Simulation summary

Within rev-vdW-DF2, PdIn in Pm-3m is found to have a longitudinal speed of sound of 3.91 km/s, a transverse speed of sound of 1.67 km/s and a Debye temperature of 213 K. Hf₂SnC MAX phase was studied in DFT (LDA), where its elastic constant C33 equals 272 GPa, its elastic constant C44 equals 111 GPa and its elastic constant C66 equals 99.9 GPa. Within HSE06+D3, monoclinic ZnWO₄ in P2/c, No. 13 is found to have a highest phonon at Γ with LO-TO splitting of 940 cm⁻¹. Within HSE06 with spin-orbit coupling, orthorhombic PbCl₂ (geometry optimized at the r²SCAN+rVV10 level) is found to have a theoretical least direct gap of 4.30 eV. When it is measured, the band gap is 4.88 eV (orthorhombic, 298 K).